S₂SeSn₃ (#12) (uniaxially strained by +1% along [001]) was studied in rev-vdW-DF2 (remark: doubtful: the gap is so narrow that the bands may be inverted), where its electron effective mass equals 0.23 m0.